First-principles data

compound; symmetry; system; method; remark; result
α-As2Te3; C2/m; Ge on As's site, on the 4i site with 6 Te neighbours at a mean 2.87 Å, with the pure elements as reservoirs; r2SCAN+rVV10 with HSE06 band edges; not checked against measurements; "E_form (E_F at midgap) 0.07 eV; lowest-formation-energy charge state at midgap -1 e"
zircon-type hafnium(IV) silicate; -; point defect Cᵢ, atoms exchanged with reservoirs of the pure elements; r2SCAN with HSE06 band edges; "a lower state may be missing; not checked against measurements"; "E_form (E_F at midgap) 7.06 eV; lowest-formation-energy charge state at midgap 0.00 e"
3R-molybdenum(IV) sulfide; R3m; point defect P(S), 3a site, 3-fold coordinated by Mo, average neighbour distance 2.40 Å, with elemental reservoirs; DFT-HSE06; not checked against measurements; "E_form (E_F at midgap) 1.12 eV; lowest-formation-energy charge state at midgap -1 e; E_f(q = 0, E_F = E_VBM) 1.69 eV; E_f(q = -1, E_F = E_VBM) 1.79 eV"
wurtzite aluminium nitride; -; point defect Ptᵢ, atoms exchanged with reservoirs of the pure elements; r2SCAN with HSE06 band edges; "a lower state may be missing; not checked against measurements"; "E_form (E_F at midgap) 7.73 eV; lowest-formation-energy charge state at midgap 0.00 e"